Compound & Case & Theory & Remark & Result \\
\hline
CCHCHCHCHCC adsorbate on Ru(10$\bar{1}$5) & - & rev-vdW-DF2 & - & q$_{Bader}$(ads) -1.34 e; ΔΦ (after minus before adsorption) at one adsorbate per 1.35 nm² -0.36 eV; highest harmonic wavenumber of the adsorbate 3079 cm⁻¹ \\
Si$_{0.5}$Ge$_{0.5}$(100)-(2×1) with Cl-capped dimers (one Cl per dimer atom) and adsorbed SiH$_{4}$ & molecular adsorption, coverage 0.82 nm⁻² & r2SCAN+rVV10 & one random arrangement of the alloy & total Bader charge summed over the adsorbate atoms, net of nuclear charge 0.01 e; adsorption-induced vacuum level shift 0.01 eV \\
H$_{2}$* on PF$_{3}$-precovered Rh(111), 3.0 PF$_{3}$ nm⁻² & 1.01 nm² of surface per periodic cell & rev-vdW-DF2 & it may split as it lands & q$_{Bader}$(ads) 0.03 e; adsorption-induced work function shift Δφ -0.14 eV; highest harmonic wavenumber of the adsorbate 2201 cm⁻¹ \\
SiHF$_{2}$ on Ni/Si-terminated NiSi(111) & - & rev-vdW-DF2 & - & q$_{Bader}$(ads) -0.10 e; ΔΦ (after minus before adsorption) at one adsorbate per 1.16 nm² 0.31 eV; highest harmonic wavenumber of the adsorbate 2159 cm⁻¹ \\
CH$_{2}$C(CH)CH$_{2}$ adsorbed on θ-CuAl$_{2}$(001) with Al termination & - & rev-vdW-DF2 & the surface itself rearranges & q$_{Bader}$(ads) -2.21 e; ΔΦ (after minus before adsorption) at one adsorbate per 1.46 nm² -0.14 eV; highest harmonic wavenumber of the adsorbate 3064 cm⁻¹ \\
Hf(NEtMe)4 adsorbed on amorphous SiO2 with 4.1 Si-CH3 per nm² & molecular adsorption, coverage 0.69 nm⁻² & r2SCAN+rVV10 & one small patch, and a learned potential made the glass & total Bader charge summed over the adsorbate atoms, net of nuclear charge 0.03 e; adsorption-induced vacuum level shift 0.10 eV \\
CH$_{3}$C(CH$_{2}$)CH$_{2}$ on tetragonal MoSi$_{2}$(112) with Si termination & - & rev-vdW-DF2 & - & q$_{Bader}$(ads) -1.62 e; ΔΦ (after minus before adsorption) at one adsorbate per 1.24 nm² -0.35 eV; highest harmonic wavenumber of the adsorbate 3000 cm⁻¹ \\
InCp adsorbed on bare Cu(111) & coverage 1.14 per nm², intact & r2SCAN+rVV10 & - & total Bader charge summed over the adsorbate atoms, net of nuclear charge 0.34 e; ΔWF on adsorption -0.82 eV \\
Al(CH3CH(CH2)CH3)3 adsorbed on Al/Ni-terminated NiAl(110) precovered with 7.3 CO per nm² & 1.64 nm² of surface per periodic cell & rev-vdW-DF2 & it may split as it lands & q$_{Bader}$(ads) 0.11 e; adsorption-induced work function shift Δφ 0.02 eV; highest harmonic wavenumber of the adsorbate 3020 cm⁻¹ \\
EtNH2 adsorbed on Si(100)-(2×1), with one H on each dimer atom & coverage 0.85 per nm², intact & r2SCAN+rVV10 & - & total Bader charge summed over the adsorbate atoms, net of nuclear charge 0.00 e; adsorption-induced vacuum level shift -0.29 eV \\
Mo(CH2CHCH2)2 adsorbed on Mo(110) & - & rev-vdW-DF2 & - & q$_{Bader}$(ads) -1.95 e; ΔΦ (after minus before adsorption) at one adsorbate per 1.12 nm² -1.03 eV; highest harmonic wavenumber of the adsorbate 2898 cm⁻¹ \\
O$_{2}$ on amorphous Al$_{2}$O$_{3}$ bearing 7.2 nm⁻² F & molecular adsorption, coverage 0.90 nm⁻² & r2SCAN+rVV10 & one small patch, and a learned potential made the glass; the surface is metastable, as it has a lower form & total Bader charge summed over the adsorbate atoms, net of nuclear charge 0.00 e; adsorption-induced vacuum level shift -0.30 eV; absolute Hirshfeld spin moment of the adsorbate 1.95 μ_B \\
adsorbed AlCl2 on Ir(111) & - & rev-vdW-DF2 & - & q$_{Bader}$(ads) 0.78 e; ΔΦ (after minus before adsorption) at one adsorbate per 1.03 nm² 0.23 eV; highest harmonic wavenumber of the adsorbate 545 cm⁻¹ \\
CH$_{3}$CH$_{2}$CH on the silicon-terminated IrSi(011) surface, Miller index referred to axes b < a < c & - & rev-vdW-DF2 & - & q$_{Bader}$(ads) -0.73 e; ΔΦ (after minus before adsorption) at one adsorbate per 1.57 nm² -0.19 eV; highest harmonic wavenumber of the adsorbate 3006 cm⁻¹ \\
HCl on Ge(111) terminated by one Cl atom per surface Ge atom & molecular adsorption, coverage 0.80 nm⁻² & r2SCAN+rVV10 & - & total Bader charge summed over the adsorbate atoms, net of nuclear charge -0.01 e; adsorption-induced vacuum level shift 0.32 eV \\
Pt(MeCp)Me3 adsorbed on hydroxylated bixbyite Y2O3(111), with 3.1 bridging OH per nm² & molecular adsorption, coverage 0.52 nm⁻² & r2SCAN+rVV10 & - & total Bader charge summed over the adsorbate atoms, net of nuclear charge -0.04 e; adsorption-induced vacuum level shift 0.02 eV \\